DFT-r2SCAN predicts that V5Ir4Pt [P4/mmm] has a stiffness matrix element C11 of 500 GPa, a stiffness matrix element C12 of 105 GPa, a stiffness matrix element C13 of 206 GPa, a stiffness matrix element C33 of 436 GPa, a stiffness matrix element C44 of 153 GPa and a stiffness matrix element C66 of 65.2 GPa. DFT-r2SCAN gives DyP5 [P21/m] a stiffness matrix element C44 of 40.8 GPa, a stiffness matrix element C55 of 44.9 GPa, a stiffness matrix element C66 of 45.2 GPa, a stiffness matrix element C15 of -16.8 GPa, a stiffness matrix element C25 of 0.5 GPa and a stiffness matrix element C35 of -14.0 GPa. r2SCAN+rVV10 gives C26H28N6 [P-1] a stiffness matrix element C24 of 4.5 GPa, a stiffness matrix element C25 of 0.0 GPa, a stiffness matrix element C26 of 1.0 GPa, a stiffness matrix element C34 of -1.2 GPa, a stiffness matrix element C35 of -2.8 GPa and a stiffness matrix element C36 of 0.2 GPa. DFT-r2SCAN predicts that TiIr2Zn [P4/mmm] (remark: elastically unstable) has a stiffness matrix element C11 of 261 GPa, a stiffness matrix element C12 of 299 GPa, a stiffness matrix element C13 of 168 GPa, a stiffness matrix element C33 of 375 GPa, a stiffness matrix element C44 of 120 GPa and a stiffness matrix element C66 of 143 GPa. r2SCAN+rVV10 predicts that RhVTe4 [Cm] has a stiffness matrix element C46 of -14.1 GPa. r2SCAN+U+rVV10 predicts that BiFe2Si2O9 [P1] has a stiffness matrix element C11 of 218 GPa, a stiffness matrix element C12 of 74.0 GPa, a stiffness matrix element C13 of 19.2 GPa, a stiffness matrix element C22 of 215 GPa, a stiffness matrix element C23 of 18.3 GPa and a stiffness matrix element C33 of 72.2 GPa. DFT-r2SCAN predicts that TiNiSi-type LaPtSn [Pnma] has a stiffness matrix element C44 of 45.7 GPa, a stiffness matrix element C55 of 33.4 GPa and a stiffness matrix element C66 of 36.8 GPa. r2SCAN+rVV10 gives pyrite-type MnTe2 a stiffness matrix element C11 of 82.4 GPa, a stiffness matrix element C12 of 24.7 GPa and a stiffness matrix element C44 of 28.9 GPa. DFT-r2SCAN predicts that ScMgPd [Cmcm] has a stiffness matrix element C44 of 32.0 GPa, a stiffness matrix element C55 of 49.1 GPa and a stiffness matrix element C66 of 29.1 GPa. DFT-r2SCAN predicts that V2Se3 [P-1] has a stiffness matrix element C44 of 46.0 GPa, a stiffness matrix element C55 of 44.5 GPa, a stiffness matrix element C66 of 44.6 GPa, a stiffness matrix element C14 of 2.4 GPa, a stiffness matrix element C15 of -5.1 GPa and a stiffness matrix element C16 of 1.0 GPa. DFT-r2SCAN predicts that SrPdIn [Pnma] has a stiffness matrix element C44 of 36.3 GPa, a stiffness matrix element C55 of 23.5 GPa and a stiffness matrix element C66 of 23.4 GPa. DFT-r2SCAN gives ScTiIrGa [P4mm] (remark: elastically unstable) a stiffness matrix element C11 of 127 GPa, a stiffness matrix element C12 of 165 GPa, a stiffness matrix element C13 of 106 GPa, a stiffness matrix element C33 of 142 GPa, a stiffness matrix element C44 of 59.3 GPa and a stiffness matrix element C66 of 62.8 GPa. DFT-r2SCAN gives Hf2P [Pnnm] a stiffness matrix element C44 of 112 GPa, a stiffness matrix element C55 of 104 GPa and a stiffness matrix element C66 of 71.6 GPa. DFT-r2SCAN gives Sc3Au4Si2 [C2/m] a stiffness matrix element C11 of 173 GPa, a stiffness matrix element C12 of 109 GPa, a stiffness matrix element C13 of 88.6 GPa, a stiffness matrix element C22 of 241 GPa, a stiffness matrix element C23 of 99.1 GPa and a stiffness matrix element C33 of 152 GPa. DFT-r2SCAN gives B3AsO6 [C2] a stiffness matrix element C44 of 22.7 GPa, a stiffness matrix element C55 of 72.2 GPa, a stiffness matrix element C66 of 89.7 GPa, a stiffness matrix element C15 of -37.1 GPa, a stiffness matrix element C25 of 10.3 GPa and a stiffness matrix element C35 of -38.7 GPa. DFT-r2SCAN predicts that La5NiGe2 [Pbam] has a stiffness matrix element C44 of 36.8 GPa, a stiffness matrix element C55 of 29.4 GPa and a stiffness matrix element C66 of 20.1 GPa.